Calculated properties

Pt4CuAl3 (P2/m)
functional: hybrid DFT (HSE06)
lowest optical phonon at the zone centre (negative if imaginary): -50.45 cm⁻¹

tetragonal copper cadmium germanide (Cu9Cd2Ge) (#123)
functional: MACE-MPA-0 (machine-learned potential)
lowest optical phonon at the zone centre (negative if imaginary): 68.43 cm⁻¹